Zn2PrP2 (P-3m1) / r2SCAN / spread of the superconducting gap over the Fermi surface in r2SCAN, with any correction for spin-orbit coupling 43 % / London penetration depth without defects in r2SCAN, with any correction for spin-orbit coupling 56 nm / coherence length without defects in r2SCAN, with any correction for spin-orbit coupling 630 nm / product of λ and the phonons' mean square energy in r2SCAN, with any correction for spin-orbit coupling 217 meV² / logarithmic mean energy of the phonons that couple 15.7 meV